First-principles data

DFT (LDA) predicts that In<sub>3</sub>Au<sub>2</sub>Sb in P-4m2 has a cell volume per atom of 23.4 Å3/atom.

PET-OMat-S (machine-learned potential) predicts that Ta5V in P4/mmm has a cell volume per atom of 17.5 Å3/atom.